Calculated properties

According to PBEsol, InRh2Ge2 (P-3m1) has a ρ of 9.08 g/cm^3, a decomposition energy ΔEd (compound minus competing phases) of 123 meV/atom and a density of states at the Fermi energy of 0.24 per eV per atom.